Simulation summary

crystal; case; method; remark; result
the reaction cyclo[C(CH2C)CHCHCHCH]* → CHCHCHCHCCH2C* on Ir(100); -; harmonic transition-state theory on rev-vdW-DF2; this method missed its lab check on barriers; "log10 kf(200 °C) in s⁻¹ 1.7; log10 kf(300 °C) in s⁻¹ 3.7; log10 kf(400 °C) in s⁻¹ 5.1; log10(k_rev/s⁻¹) at 300 °C 5.9"
the reaction Ni(tmeda)Cl2* + B* → Ni(tmeda)Cl* + BCl* on Ni(111); tmeda: tetramethylethylenediamine; harmonic transition-state theory on r2SCAN+rVV10//rev-vdW-DF2; "the same calculation in rev-vdW-DF2 missed its lab check on barriers; the path may rise further; only an estimate, as no saddle converged"; "log10 of the forward rate constant in site⁻¹ s⁻¹ at 200 °C and unit coverages 11.3; log10 of the forward rate constant in site⁻¹ s⁻¹ at 300 °C and unit coverages 11.4; log10 of the forward rate constant in site⁻¹ s⁻¹ at 400 °C and unit coverages 11.5; log10 of the site-normalized backward rate constant in s⁻¹ at unit coverages, 300 °C 0.0"
reaction Ru(tmm)(CO)3* → Ru(tmm)(CO)2* + CO* on Al-terminated RuAl(100) precovered with 1.9 tmm per nm²; 1.61 nm² cell, tmm: trimethylenemethane; harmonic transition-state theory on rev-vdW-DF2; "this method missed its lab check on clean surfaces' barriers; may be too fast, as any rise to the separated fragments isn't counted"; "log10 kf(200 °C) in s⁻¹ 10.0; log10 kf(300 °C) in s⁻¹ 10.5; log10 kf(400 °C) in s⁻¹ 10.8; base-10 logarithm of the reaction probability per incident gas molecule at 300 °C, if not blocked by the layer 0.0"
elementary step SiF2I2* → SiF2I* + I* at the Co/Si-terminated (110) surface of CoSi2; -; harmonic transition-state theory on rev-vdW-DF2; this method missed its lab check on barriers; "log10 kf(200 °C) in s⁻¹ 11.1; log10 kf(300 °C) in s⁻¹ 11.3; log10 kf(400 °C) in s⁻¹ 11.5; log10 of the site-normalized backward rate constant in s⁻¹ at unit coverages, 300 °C -2.2; log10 of the reaction probability per gas-surface collision at 300 °C 0.0"